Computed values

dimerized Si(100)-(2×1) with one terminal Si-F bond per dimer atom, etch step F(g) → F (on the site's own Si), with the surface's Si-Si parted (the first reaction of F• near the Si-Si dimer bond of (*Si)2(*SiF)SiF; biaxially strained by -2%), computational cell spanning 1.14 nm² in the surface plane / HSE06-D3(BJ)//r2SCAN+rVV10 (remark: its k-points omit Γ, so the gap may be too wide) / calculated gap between the highest occupied and lowest unoccupied levels of the thin slab before reaction, including surface states 1.87 eV / vacuum-aligned HOMO level of the starting slab -6.96 eV / E_LUMO (slab, before reaction, vs. vacuum) -5.09 eV / calculated post-reaction thin-slab bandgap (products adsorbed, surface states included) 0.84 eV